Calculations on the reaction Mo(CH2CHCH2)Cp(CO)2* + O* → Mo(cyclo[CCHCHCHCH])(CH2CHCH2)(CO)2* + OH* on Mo(321) with harmonic transition-state theory on optB88-vdW//rev-vdW-DF2 (remark: the same calculation in rev-vdW-DF2 missed its lab check on barriers; the barrier may be far too high, as the path may not begin at the reactant's lowest pose) yield a log10(kf/s⁻¹) at 200 °C, per site at unit coverages of -18.1, a log10(kf/s⁻¹) at 300 °C, per site at unit coverages of -12.6, a log10(kf/s⁻¹) at 400 °C, per site at unit coverages of -8.7 and a base-10 logarithm of the per-site reverse rate constant in s⁻¹ at 300 °C and unit coverages of -14.2.